First-principles data

Calculations on a defect pair of S at the O position and a H interstitial defect in quartz (SiO2) (space group P3221) (charge -1) with r²SCAN yield a net atomic charge from Bader analysis for one Si atom 0.5 Å from the center of the defect of 3.09 e, a net atomic charge from Bader analysis for one O atom 1.6 Å from the center of the defect of -1.62 e, a net atomic charge from Bader analysis for one O atom 1.7 Å from the center of the defect of -1.63 e, a net atomic charge from Bader analysis for one O atom 1.8 Å from the center of the defect of -1.62 e, a net atomic charge from Bader analysis for one Si atom 3.0 Å from the center of the defect of 3.22 e and an average Bader charge of 2 Si atoms 3.1 Å from the defect center of 3.23 e.